Relaxed structures from a DFT study of gaseous W(CO)5(thf); name: pentacarbonyl(tetrahydrofuran)tungsten

They can include metastable forms and fragments. An ion may have rearranged or come apart. Learned potentials proposed many of the starting structures.

The neutral form of W(CO)5(thf) (9 C, 8 H, 6 O and 1 W atoms, singlet), relaxed in ωB97X-D3(BJ):
24
pbc="F F F"
W 1.759 0.29 0.097
C 3.701 0.607 0.235
O 4.839 0.791 0.318
C 1.671 1.792 -1.306
O 1.687 2.638 -2.078
C 1.959 -1.189 1.512
O 2.13 -1.999 2.304
C 1.466 1.672 1.59
O 1.356 2.449 2.426
C 2.127 -1.082 -1.393
O 2.386 -1.832 -2.219
C -2.566 -1.155 0.101
C -2.779 0.277 -0.4
C -1.48 0.958 0.011
O -0.482 -0.078 -0.069
C -1.086 -1.383 -0.181
H -3.204 -1.892 -0.406
H -2.763 -1.218 1.183
H -2.887 0.292 -1.496
H -3.661 0.764 0.038
H -1.17 1.778 -0.653
H -1.509 1.332 1.049
H -0.901 -1.759 -1.201
H -0.591 -2.051 0.539

The cation of W(CO)5(thf) (9 C, 8 H, 6 O and 1 W atoms, charge +1, doublet), relaxed in ωB97X-D3(BJ):
24
pbc="F F F"
W 1.716 0.282 0.103
C 3.733 0.612 0.225
O 4.853 0.796 0.293
C 1.582 1.855 -1.281
O 1.545 2.721 -2.01
C 1.926 -1.274 1.497
O 2.079 -2.114 2.241
C 1.399 1.776 1.536
O 1.258 2.598 2.302
C 2.062 -1.209 -1.327
O 2.278 -2.021 -2.087
C -2.512 -1.15 0.082
C -2.721 0.289 -0.399
C -1.443 0.976 0.05
O -0.414 -0.068 -0.028
C -1.04 -1.384 -0.205
H -3.15 -1.876 -0.441
H -2.713 -1.235 1.161
H -2.813 0.326 -1.495
H -3.612 0.763 0.035
H -1.124 1.806 -0.593
H -1.487 1.313 1.098
H -0.854 -1.697 -1.244
H -0.548 -2.082 0.486

The anion of W(CO)5(thf) (9 C, 8 H, 6 O and 1 W atoms, charge -1, doublet), relaxed in ωB97X-D3(BJ):
24
pbc="F F F"
W 1.944 0.276 0.427
C 3.759 0.686 1.015
O 4.843 0.931 1.365
C 1.609 2.026 -0.557
O 1.372 3.011 -1.125
C 1.821 -1.569 1.281
O 1.705 -2.621 1.757
C 1.064 1.071 2.08
O 0.539 1.519 3.013
C 2.537 -0.586 -1.328
O 2.867 -1.075 -2.325
C -1.988 -0.642 0.61
C -2.054 0.746 -0.069
C -1.796 0.429 -1.551
O -2.173 -0.935 -1.724
C -1.684 -1.592 -0.558
H -2.949 -0.897 1.084
H -1.2 -0.689 1.376
H -3.044 1.209 0.069
H -1.293 1.434 0.328
H -2.387 1.037 -2.252
H -0.721 0.552 -1.784
H -2.18 -2.572 -0.486
H -0.591 -1.746 -0.647
